compound; system; theory; remark; result
polar o-Hf0.5Zr0.5O2 with 6.25% of the cations replaced by Er and 1.56% of the O sites left vacant as compensation; fully relaxed, single Hf15Zr15Er2O63 SQS; r2SCAN; "not checked against measurements; 4f levels left out"; theoretical VBM–CBM gap (counting any defect levels) 3.86 eV
cubic rocksalt (B1) AlN with magnesium and zirconium substituting 25% and 25% of the cations, respectively; fully relaxed, single Al24Mg12Zr12N48 SQS; r2SCAN; the same calculation in HSE06 missed its lab check; theoretical VBM–CBM gap (counting any defect levels) 1.75 eV
tetragonal (P42/nmc) HfO2 with Ce on 12.5% of the cation sites; clamped to the polar phase's (111) plane at +2% biaxial strain, in its own lowest orientation, one quasi-random Hf28Ce4O64 cell; HSE06 on r2SCAN+rVV10 geometries; "not checked against measurements; the tetragonal cell is distorted, and is tetragonal only on average"; theoretical VBM–CBM gap (counting any defect levels) 3.80 eV
Ga2Se3 (monolayer, structure type α-In2Se3); ε_biaxial = -1%, optimised from a polar initial guess, 4-coordinated metal side down and 6-coordinated side up; HSE06 on r2SCAN+rVV10 geometries; not checked against measurements; theoretical VBM–CBM gap 1.89 eV
antipolar o-HfO2 (Pbca); epitaxial constraint: polar phase (001), biaxial strain +2%, orientation chosen by lowest energy for this phase; LDA; not checked against measurements; theoretical VBM–CBM gap 4.18 eV
layered hexagonal (held flat) GaN with Y on 16.7% of the cation sites; clamped to the wurtzite phase's (0001) plane at +2% biaxial strain, one quasi-random Ga40Y8N48 cell; HSE06 on r2SCAN+rVV10 geometries; this method missed its lab check; theoretical VBM–CBM gap (counting any defect levels) 2.57 eV
rutile TiO2 with 1 Ca for Ti and 2 Ta for Ti in 8 formula units; lowest arrangement found, stress-free, space group Cm; HSE06 on r2SCAN+rVV10 geometries; not checked against measurements; theoretical VBM–CBM gap 3.65 eV
polar orthorhombic ZrO2 (space group Pca2₁); 0% biaxial strain in the (111) plane of the film; HSE06 on r2SCAN+rVV10 geometries; not checked against measurements; theoretical VBM–CBM gap 5.52 eV
wurtzite GaN alloyed with Er at 41.7% of the cation sites; zero pressure, single Ga28Er20N48 SQS realization, lowest switching path found with all atoms free to move independently, 48 f.u.; HSE06 on r2SCAN+rVV10 geometries; 4f levels left out; theoretical VBM–CBM gap (at the transition state) 2.76 eV
Hf0.5Zr0.5O2 in the tetragonal P42/nmc structure with Sc replacing 6.25% of the cations, charge-balanced by vacancies on 1.56% of the O sites; polar-phase (001) in-plane lattice, ε_∥ = -2%, this phase in its lowest-energy epitaxial orientation, single quasirandom Hf15Zr15Sc2O63 supercell; HSE06 on r2SCAN+rVV10 geometries; not checked against measurements; theoretical VBM–CBM gap (counting any defect levels) 5.65 eV
heterostructure of monolayer WS2 on polar monolayer CuGaP2Se6; 2×2 on 1×1 supercell, polar layer strained to match, polarization pointing away from WS2, which sits on the Cu-free side; HSE06 on r2SCAN+rVV10 geometries; not checked against measurements; theoretical VBM–CBM gap 1.62 eV
polar orthorhombic (Pca21) HfO2 with Gd on 12.5% of the cation sites and Ta on 12.5% of the cation sites; stress-free, one quasi-random Hf24Gd4Ta4O64 cell, uniform polarization reversal through the tetragonal structure; HSE06 on r2SCAN+rVV10 geometries; 4f levels left out; theoretical VBM–CBM gap (at the transition state) 5.46 eV